First-principles data

PF4I (P4/nmm) was studied in PBE+D3(BJ), where its formation energy per atom equals -1.9 eV per atom.

Within PET-OMat-S (machine-learned potential), CdNiTe2 (#166) is found to have a formation energy per atom of -0.2 eV per atom.

CaSbCl (#69) was studied in LDA, where its formation energy per atom equals -1.5 eV per atom.

Heusler TaRu2Al (#225) was studied in PET-MAD-S 1.6 (machine-learned potential), where its formation energy per atom equals -0.8 eV per atom.